Computed values

Q: What does r2SCAN+rVV10 give for V adatom on free-standing monovacancy graphene (one C atom missing) (adsorption site, 71-atom periodic sheet)?
A: The WF, atom side is 3.66 eV.

Task: estimate the rev-vdW-DF2 result for B adlayer on the Cu(111) surface (0.9 nm² of surface per periodic cell) (remark: lies above a mixture of thinner and denser layers in rev-vdW-DF2).
Answer: work function for an areal density of 11.1 adsorbates per nm² 5.21 eV, layer-averaged Bader charge of the adsorbates at a surface density of 11.1 nm⁻² -0.08 e, work function for an areal density of 13.3 adsorbates per nm² 5.10 eV, layer-averaged Bader charge of the adsorbates at a surface density of 13.3 nm⁻² -0.07 e, work function for an areal density of 15.5 adsorbates per nm² 4.99 eV and layer-averaged Bader charge of the adsorbates at a surface density of 15.5 nm⁻² -0.07 e

Task: estimate the PBEsol on rescaled r2SCAN geometries result for a free-standing 1.34 nm diameter [110] nanowire of Nb [Im-3m] (36 atoms per repeat) (remark: this method missed its lab check on elements' work functions).
Answer: electron work function 3.77 eV

Task: estimate the rev-vdW-DF2 result for CHC adlayer on Al-terminated Al<sub>3</sub>Ti(110) (1.4 nm² of surface per periodic cell) (remark: the surface itself rearranges; lies above a mixture of thinner and denser layers in rev-vdW-DF2).
Answer: work function for an areal density of 2.9 adsorbates per nm² 4.07 eV

Q: What does r2SCAN give for a self-supporting film (orientation (110), thickness 0.21 nm) of cubic IrAl [Pm-3m] (1 monolayer) (remark: this method missed its lab check on elements' work functions; magnetic here, unlike the bulk, perhaps spuriously)?
A: The electron work function is 5.22 eV.

Q: What does RPBE on rescaled r2SCAN geometries give for a self-supporting film (orientation (110), thickness 0.27 nm) of cubic iridium (Ir) [Fm-3m] (thickness of 2 atomic planes) (remark: this method missed its lab check on elements' work functions)?
A: The electron work function is 5.10 eV.

Task: estimate the rev-vdW-DF2//r2SCAN+rVV10 result for H-covered TiN(100) at a coverage of 1.4 H atoms/nm², starting from the clean surface (simulation cell with a 0.71 nm² cross-section parallel to the surface).
Answer: E<sub>vac</sub> − E<sub>F</sub> 3.96 eV and Δφ vs. the unmodified surface 0.77 eV

Q: What does r2SCAN give for a self-supporting film (orientation (100), thickness 0.43 nm) of tetragonal dimolybdenum nitride (Mo<sub>2</sub>N) [I4<sub>1</sub>/amd] (thickness of 2 atomic planes) (remark: this method missed its lab check on elements' work functions)?
A: The electron work function is 4.06 eV.

Task: estimate the r2SCAN+rVV10 result for pseudomorphic Ni on bare cubic TaN(100) (1 monolayer) (remark: depends on the slab's thickness, as the crystal is unstable; includes a change of the substrate itself; a soft, vacancy-free slab, unlike the real crystal; the slab's layers can slide, which moves energies by 0.2 eV).
Answer: work function, φ 4.75 eV, shortest distance between the first layer and substrate N atoms 1.92 Å, net atomic charge from Bader analysis, per first-layer atom -0.14 e, magnitude of the topmost atomic layer's Hirshfeld magnetic moment per atom (spin only) 0.16 Bohr magnetons and d-band centre of the outermost atomic layer, referenced to the Fermi energy -1.49 eV

Q: What does r2SCAN give for a freestanding [111]-oriented nanowire, 0.42 nm in diameter, of cubic PtAl [P2<sub>1</sub>3] (8 atoms/cell, cell formula Al<sub>4</sub>Pt<sub>4</sub>) (remark: this method missed its lab check on elements' work functions; partly reconstructed from the ideal cut; counted from a Fermi level inside its gap)?
A: The electron work function is 4.13 eV.

Q: What does RPBE//r2SCAN+rVV10 give for initially bare Al(111), after adsorbing 10.9 N per nm² (0.83 nm² cell) (remark: a rebuilt layer, which a real surface needn't reach; r2SCAN+rVV10 missed its lab check on level shifts)?
A: The E<sub>vac</sub> − E<sub>F</sub> is 3.79 eV and the Δφ vs. the unmodified surface is -0.23 eV.

Task: estimate the PBEsol on rescaled r2SCAN geometries result for a free-standing 1.21 nm thick (110) film of Rh [Fm-3m] (9 atomic layers, with 9.8 Cl atoms/nm² adsorbed in an ordered layer on the top face) (remark: this method missed its lab check on elements' work functions).
Answer: electron work function W, mean of the top and bottom sides 4.91 eV